Computed values

PBEsol run on TaHfWMo [F-43m] finished: atomic volume = 17 Å3/atom
LDA (VWN) run on monoclinic Nb2RuMo [C2/m] finished: density of electronic states g(E) within roughly 0.2 eV on either side of the Fermi level = 0.750 states/eV per atom, Fermi velocity averaged over the Fermi surface = 5.234 10⁵ m/s
PBEsol run on tetragonal CsKIn2Pb2 [P4mm] finished: formation energy from the elements = -0.2 eV/atom
r2SCAN run on tetragonal BaIn2Ga2 [I4/mmm], +2.4% (110) biaxial strain finished: cell length a = 4.812 Å, unit-cell edge length c = 11.57 Å, ρ = 6.282 g/cm³, ⟨dNN⟩ = 2.912 Å, d_min(Ba–first shell) = 3.582 Å, d_max from Ba to its first coordination shell = 3.763 Å
r2SCAN run on orthorhombic InGaPAs [Pmm2], at the lattice parameters of InAlPAs finished: ⟨dNN⟩ = 2.457 Å, mean distance d_avg of the 4 nearest atoms from the Ga site = 2.436 Å
LDA run on tetragonal NbRuPt2 [P4/mmm] finished: density of electronic states g(E) within roughly 0.2 eV on either side of the Fermi level = 0.598 states/eV per atom, Fermi velocity averaged over the Fermi surface = 4.131 10⁵ m/s
r2SCAN run on monoclinic HfZr2TiO8 [Pm] finished: computed Eg = 3.9 eV
PBEsol run on tetragonal MgIrCu2 [P4/mmm] finished: ⟨ρλ⟩ (orientational average) = 8.334 10⁻¹⁶ Ω m², ρ0λ within the basal plane = 8.587 10⁻¹⁶ Ω m², out-of-plane (c-axis) ρλ product = 7.871 10⁻¹⁶ Ω m², Voigt-Reuss-Hill Poisson ratio ν_VRH = 0.324, longitudinal acoustic velocity (polycrystalline average) = 4.809 km/s, transverse elastic wave velocity in the polycrystal = 2.453 km/s